DFT results

* Hf1 S1 Se3 Zr1 in No. 8, nanosheet, 1 layer: HSE06@PBE calculated E_gap 1.39 eV